Simulation summary

When Mg1 S2 V1 (R-3m) (compare: mixture) is calculated with BEEF-vdW against the same mixture, the BEEF-vdW energy relative to the mixture of competing phases is 84 meV/atom.
When NdH(BH4)2 (Cm) (compare: mixture) is calculated with BEEF-vdW against the same mixture, the BEEF-vdW energy relative to the mixture of competing phases is 33 meV/atom.
We ran BEEF-vdW against the same mixture on diborane (B2H6) (P21/c) (compare: mixture) and found that its BEEF-vdW energy relative to the mixture of competing phases is -5 meV/atom.
We ran BEEF-vdW against the same mixture on LiCu5Si2 (P4/mmm) (compare: mixture) and found that its BEEF-vdW energy relative to the mixture of competing phases is 31 meV/atom.
We ran BEEF-vdW against the same mixture on Ag2 Al3 Lu3 Pt1 (P-62m) (compare: mixture) and found that its BEEF-vdW energy relative to the mixture of competing phases is 46 meV/atom.
We ran BEEF-vdW against the same mixture on Cl2 Ir1 Th2 (P-3m1) (compare: mixture) and found that its BEEF-vdW energy relative to the mixture of competing phases is -24 meV/atom.
We ran BEEF-vdW against the same mixture on Be2 N3 Nb1 (C2/c) (compare: mixture) and found that its BEEF-vdW energy relative to the mixture of competing phases is 10 meV/atom.
When Ca3 Ge1 I5 In1 (P3m1) (compare: mixture) is calculated with BEEF-vdW against the same mixture, the BEEF-vdW energy relative to the mixture of competing phases is 62 meV/atom.
We ran BEEF-vdW against the same mixture on potassium silanide (KSiH3) (Pnma) (compare: mixture) (remark: relaxed again to a volume 12% larger than its try's) and found that its BEEF-vdW energy relative to the mixture of competing phases is 15 meV/atom.
We ran BEEF-vdW against the same mixture on Cu1 K2 Sb1 (Cmcm) (compare: mixture) and found that its BEEF-vdW energy relative to the mixture of competing phases is -29 meV/atom.
We ran BEEF-vdW against the same mixture on Ca2 Co1 Ni1 Si6 (Amm2) (compare: mixture) and found that its BEEF-vdW energy relative to the mixture of competing phases is 5 meV/atom.
When ZrTi2B2C (Cmmm) (compare: mixture) is calculated with BEEF-vdW against the same mixture, the BEEF-vdW energy relative to the mixture of competing phases is 35 meV/atom.
We ran BEEF-vdW against the same mixture on B1 Be3 V2 (P63/mmc) (compare: mixture) and found that its BEEF-vdW energy relative to the mixture of competing phases is 93 meV/atom.
When Be2 Mg1 S4 (Pnnm) (compare: mixture) is calculated with BEEF-vdW against the same mixture, the BEEF-vdW energy relative to the mixture of competing phases is 51 meV/atom.
When Ba3 I2 O5 Tb2 (P42/mnm) (compare: mixture) is calculated with BEEF-vdW against the same mixture (remark: relaxed again to a c axis 7% longer than its try's), the BEEF-vdW energy relative to the mixture of competing phases is 33 meV/atom.
We ran BEEF-vdW against the same mixture on CsCuH2 (C2/c) (compare: mixture) and found that its BEEF-vdW energy relative to the mixture of competing phases is -6 meV/atom.
We ran BEEF-vdW against the same mixture on Ca2 F1 P1 (Pmmn) (compare: mixture) and found that its BEEF-vdW energy relative to the mixture of competing phases is 9 meV/atom.
We ran BEEF-vdW against the same mixture on Cr2 La3 N6 (I4/mmm) (compare: mixture) and found that its BEEF-vdW energy relative to the mixture of competing phases is 69 meV/atom.
When Mg1 S4 Se3 Y4 (Cm) (compare: mixture) is calculated with BEEF-vdW against the same mixture, the BEEF-vdW energy relative to the mixture of competing phases is 31 meV/atom.
When F6 H1 Lu2 Na1 (P3) (compare: mixture) is calculated with BEEF-vdW against the same mixture, the BEEF-vdW energy relative to the mixture of competing phases is 37 meV/atom.
When NbNS4 (P-1) (compare: mixture) is calculated with BEEF-vdW against the same mixture, the BEEF-vdW energy relative to the mixture of competing phases is 3 meV/atom.